First-principles data

At the DFT-r2SCAN level, wurtzite GaN with Hf on 18.8% of the cation sites and compensating vacancies on 6.25% of the cation sites (stress-free, one quasi-random Ga36Hf9N48 cell) (remark: not checked against measurements) shows a longitudinal sound speed along c at open circuit of 5.79 km/s.